First-principles data

crystal	space group	system	theory	remark	result
MoSi2	I4/mmm	unsupported (001) film with a thickness of 0.78 nm, made, 6 atomic layers, Si termination top and bottom, bulk-truncated d_12(Si–Mo) = 1.29 Å, ordered H adatoms (9.7 nm⁻²) on the top face only, 300 K, I ∥ [010]	PBEsol on rescaled r2SCAN geometries	not checked against measurements	width-normalized ballistic conductance at ΔE_F = -0.2 eV 4.86 G₀/nm; width-normalized ballistic conductance at ΔE_F = -0.1 eV 5.75 G₀/nm; width-normalized ballistic conductance at ΔE_F = +0.1 eV 7.41 G₀/nm; width-normalized ballistic conductance at ΔE_F = +0.2 eV 6.19 G₀/nm
TiAl	P4/mmm	unsupported (001) film with a thickness of 1.02 nm, made, indices of the four-atom cell, 5 atomic layers, both faces Al-terminated, 300 K, current along [1-10]	PBEsol on rescaled r2SCAN geometries	not checked against measurements	width-normalized ballistic conductance at ΔE_F = -0.2 eV 11.2 G₀/nm; width-normalized ballistic conductance at ΔE_F = -0.1 eV 11.9 G₀/nm; width-normalized ballistic conductance at ΔE_F = +0.1 eV 6.38 G₀/nm; width-normalized ballistic conductance at ΔE_F = +0.2 eV 4.40 G₀/nm
WSi2	I4/mmm	free-standing 0.59 nm thick (101) film, 6 atomic layers, both faces Si-terminated and cut 0.99 Å above the next W layer, 300 K, current along [010]	r2SCAN	not checked against measurements	G_ball/W 6.57 G₀/nm; ballistic conductance per unit area 0.857 ×10¹⁵ S/m²; ballistic conductance per area normalized to the bulk value 6.66; bulk-normalized conductivity (CRTA, same τ as bulk) 3.49
CoSi2	Fm-3m	free-standing 0.82 nm thick (111) film, 8 atomic layers, both faces Si-terminated and cut 1.53 Å above the next Si layer, 300 K, current along [10-1]	RPBE on rescaled r2SCAN geometries	not checked against measurements	G_ball/W 6.21 G₀/nm; ballistic conductance per unit area 0.581 ×10¹⁵ S/m²; ballistic conductance per area normalized to the bulk value 0.742; bulk-normalized conductivity (CRTA, same τ as bulk) 0.668